Computed values

We ran ωB97M-V//ωB97X-D3(BJ) on gaseous GaF2(OMe2) (name: (dimethyl ether)difluorogallium) (remark: not checked against measurements) and found that its adiabatic ionization energy is 7.04 eV.
When the Σ9 (110) twist grain boundary in fcc Rh is calculated with r2SCAN + Landauer transport (remark: this method missed its lab check; may not be converged), the specific resistance is 0.412 fΩ m², the mean electron reflection probability is 48.9 % and the Landauer conductance per area is 1.185 ×10¹⁵ S/m².